DFT results

When the ReCl5 + N2H4 → Re(NH2NH)Cl4 + HCl TS (protolysis, gas phase) (triplet pathway) is calculated with ωB97X-D3(BJ), the unsigned imaginary frequency ν_i is 1140 1/cm, the Hirshfeld charge of the first reactant fragment is -0.45 e and the net spin population (α − β) on the first reactant moiety is 2.02. When the transition state of the gas-phase protolysis Ga(CH3)3 + CH3CH2OH → Ga(CH3CH2O)(CH3)2 + CH4 (singlet path) is calculated with ωB97X-D3(BJ), the unsigned imaginary frequency ν_i is 1375 1/cm, the Ga–H distance for the extra bond between the two reactants is 1.86 Å, the Ga–H Mayer BO (additional inter-reactant bond) is 0.12 and the Hirshfeld charge of the first reactant fragment is 0.04 e.